C3Cl3N3 (space group C2/c), at 4 GPa | r²SCAN+D4 | direction-averaged hole mass m_h (harmonic mean) 1.377 mₑ
ordered Sn0.5Si0.5O2 (space group Cc) | SCAN | mean atomic volume 16.0 Å³/atom